VMoN2 in P-6m2, hexagonal
functional: TM
D(E) averaged from about 0.2 eV below to about 0.2 eV above EF: 0.479 states/eV per atom
Fermi-surface average of vF: 4.248 10⁵ m/s

W2Ta3C5 in R-3m, rhombohedral
functional: AM05
D(E) averaged from about 0.2 eV below to about 0.2 eV above EF: 0.388 states/eV per atom

L12 TiAl3
functional: mBEEF
D(E) averaged from about 0.2 eV below to about 0.2 eV above EF: 0.543 states/eV per atom
Fermi-surface average of vF: 5.401 10⁵ m/s

ZrS in P-62m, hexagonal
functional: HSE06
D(E) averaged from about 0.2 eV below to about 0.2 eV above EF: 0.186 states/eV per atom

MgCoFe2B in P4/mmm, tetragonal
functional: MGGAC
D(E) averaged from about 0.2 eV below to about 0.2 eV above EF: 0.826 states/eV per atom
spin polarization near EF: -63.83 %
highest spin moment of any atom: 2.674 Bohr magnetons

C54 TiGe2 in Fddd
functional: r2SCAN+SOC
D(E) averaged from about 0.2 eV below to about 0.2 eV above EF: 0.334 states/eV per atom

CrCo2 in Cm, monoclinic
functional: PBEsol
D(E) averaged from about 0.2 eV below to about 0.2 eV above EF: 1.311 states/eV per atom
spin polarization near EF: 3.67 %
highest spin moment of any atom: 0.472 Bohr magnetons

CuAlOSe in P4/nmm
functional: LDA
D(E) averaged from about 0.2 eV below to about 0.2 eV above EF: 0.253 states/eV per atom

Fe2CoPtNi2 in P4mm
functional: r2SCAN
D(E) averaged from about 0.2 eV below to about 0.2 eV above EF: 0.778 states/eV per atom
spin polarization near EF: -61.08 %
highest spin moment of any atom: 3.053 Bohr magnetons
orbital contribution to the magnetic moment of the most magnetic element: 0.058 Bohr magnetons

Cu5Hg2Al in I4/mmm, tetragonal
functional: PBEsol
D(E) averaged from about 0.2 eV below to about 0.2 eV above EF: 0.252 states/eV per atom

TaW6Ru in P4/mmm, tetragonal
functional: r2SCAN
D(E) averaged from about 0.2 eV below to about 0.2 eV above EF: 0.660 states/eV per atom
isotropic shear modulus μ (Hill approximation): 131.8 GPa
VRH-averaged elastic modulus E: 345.3 GPa
elastic stiffness constant C11: 478.3 GPa
elastic stiffness constant C12: 218.5 GPa
elastic stiffness constant C13: 213.6 GPa

W3Mo2N5 in Cm, +0.5% biaxial strain in the (001) plane
functional: LDA
D(E) averaged from about 0.2 eV below to about 0.2 eV above EF: 0.525 states/eV per atom

Y3Ni4Zn2 in C2/m, monoclinic, on the lattice of Sc3Ni4Zn2
functional: vdW-DF2
D(E) averaged from about 0.2 eV below to about 0.2 eV above EF: 0.469 states/eV per atom

NbPtSSe3 in P3m1, trigonal
functional: r2SCAN
D(E) averaged from about 0.2 eV below to about 0.2 eV above EF: 0.420 states/eV per atom

Y2RuZnC in P4/mmm, tetragonal, -1% biaxial strain in the (100) plane
functional: HSE06
D(E) averaged from about 0.2 eV below to about 0.2 eV above EF: 0.228 states/eV per atom
E_strain: 4.321 meV/atom
mean in-plane normal stress in the tension-positive convention: -3.768 GPa

FeCoNi3 in Cmcm, orthorhombic
functional: SOGGA
D(E) averaged from about 0.2 eV below to about 0.2 eV above EF: 0.931 states/eV per atom
spin polarization near EF: -69.01 %
highest spin moment of any atom: 2.708 Bohr magnetons